Computed values

At the DD-RSH-CAM level, Lu substituting for Nb in InNbO4 in P2/c (1 in 4) (remark: doubtful) shows a theoretical widest gap near the Fermi level of 3.428 eV.
At the GW (G0W0@r2SCAN) level, Rb2NiS2 in Immm shows a theoretical band gap of 2.47 eV.
According to vdW-DF-C09, Ir substituting for Co in NbRuCo4 in F-43m (1 in 16) has a density of states within about 0.4 eV of the Fermi level of 1.463 states/eV per atom, a spin polarisation near the Fermi level of -34.52 %, a net spin moment of the cell of 20.32 μB and a largest spin moment on one atom of 1.276 μB.
According to DFT-r2SCAN, a Pd6Pt2Nb(001) slab in C2/m (5.9 Å film) has a mean distance to the nearest neighbour of 2.711 Å, a distance between the film's outermost nuclei of 3.840 Å and a shortest distance between two atoms of 2.707 Å.
At the DFT-r2SCAN level, an AgMgRbTe2(100) slab in I-4m2 (6.7 Å film) shows an ionization potential of 3.74 eV.
According to SOGGA, a Pd2Mo(100) slab in Cmcm (8.2 Å film) (remark: doubtful: it includes the strain energy of another functional's geometry) has a surface energy of 2.74 J/m².
According to DFT-HSE06, a Ni2MoTi3(110) slab in P4/mmm (6.6 Å film) has a density of states within about 0.2 eV of the Fermi level of 0.671 states/eV per atom.
According to DFT-PBEsol, a PdEuGe3(100) slab in I4mm (6.6 Å film) has a work function of 4.10 eV.
At the DFT-PBEsol level, TiNb2Mo6 in P-1 shows a lowest optical phonon at the zone centre (negative if imaginary) of 133.6 cm⁻¹.
According to DFT-r2SCAN, a ZnLaAsN(11-20) slab in P6_3mc (4.0 Å film) has a work function of 4.07 eV.
According to DFT-HSE06, the Vac_La^0 defect in LaSeCl in Pnma (24-atom cell) has a theoretical widest gap near the Fermi level of 0.873 eV, a theoretical gap between filled and empty levels of 0.785 eV, a net spin moment of the cell of 1 μB and a largest spin moment on one atom of 0.212 μB.
According to HSE12s, the Sn_Ti^0 defect (next to 4 S and 2 Se) in a sheet of SnTiS3Se (36-atom cell) (remark: doubtful) has an ionization potential of 6.61 eV.
According to DFT-PBEsol, the (100) surface of TaCo4Ga3 in I4/mmm (8.2 Å film) has a work function of 4.79 eV.
At the DFT-r2SCAN level, an Y2TeSe(11-20) slab in P6_3/mmc (6.1 Å film) shows a work function of 2.77 eV.
At the DFT (LDA) level, Ba2Ag2Cu2Se3S in Cm shows a volume of 22.2 Å³ per atom.
At the SG4 level, a Ca2SF2(11-20) slab in P-3m1 (9.7 Å film) shows an electron affinity of 1.35 eV.
According to rev-vdW-DF2, the Vac_Cd^0 defect (site 4 of 5) in Cd5PbS3Te3 in Cm (36-atom cell, from the pure elements) (remark: doubtful: it includes the strain energy of another functional's geometry) has a formation energy of 1.82 eV.
According to SevenNet-0 (machine-learned potential), Cr2Y2CSi2 in C2/m (remark: without LO-TO splitting) has a highest zone-center phonon frequency of 822 cm⁻¹.
According to DFT-PBEsol, a TaGaSrO5(110) slab in C2/c (10.4 Å film) has a surface energy of 0.87 J/m².
At the DFT-HSE06 level, a RuBaP(101) slab in P4/nmm (14.9 Å film) shows a work function of 3.20 eV.
At the DFT-HSE06 level, Ta substituting for Pb in tetragonal PbTiO3 in P4mm (1 in 8) (remark: doubtful) shows a net spin moment of the cell of 0.500 μB and a largest spin moment on one atom of 0.108 μB.
At the r2SCAN+D3(BJ) level, the Ag_V^0 defect in A-site-ordered perovskite V4Cu3AgO12 (40-atom cell, from the pure elements) (remark: doubtful: it includes the strain energy of another functional's geometry) shows a formation energy of 8.07 eV.
At the v2-sregTM level, NbTi2B4 in Immm shows a theoretical band gap of 0.00 eV.
At the HISS level, Ni13Ti3 in P-6m2 shows a density of states within about 0.4 eV of the Fermi level of 0.225 states/eV per atom, a spin polarisation near the Fermi level of -18.75 % and a largest spin moment on one atom of 0.970 μB.